Simulation summary

A Hf atom (in C2H6HfN; bonded to N, and to 4 O of the surface) of the adsorbed product of the step O-H* + (O)2Hf(NMe2)2* → (O)3Hf(NMe2)* + HNMe2 (earlier: Hf(NMe2)4 binds at O-H and loses NMe2 as HNMe2, then the grafted group loses NMe2 as HNMe2 to another O-H) on surface-hydroxylated m-HfO2(-111) (2.3 OH_t and 2.3 OH_br per nm²) (coverage 0.76 per nm²) was studied in r2SCAN ΔSCF on r2SCAN+rVV10 geometries (remark: its lab check passed, but had no case like this; its calibration, in a metal, may not carry over; the product may have lower forms; less sure for a transition metal in a compound), where its core-level Hf 4f7/2 binding energy (from the vacuum level of the adsorbate-free surface, calibrated to one measured line) equals 20.22 eV.